DFT results

compound, space group, system, functional, a-axis length [Å], b [Å], c-axis lattice parameter [Å], avg. dopant–NN distance (12 neighbors) [Å], volume change per atom [%]
NiAg11Sn4, Pmm2, "Bi_Sn center (site 1 of 4), 1-in-8 replacement", r2SCAN meta-GGA, 4.751, 5.932, 10.55, 3.077, 1.597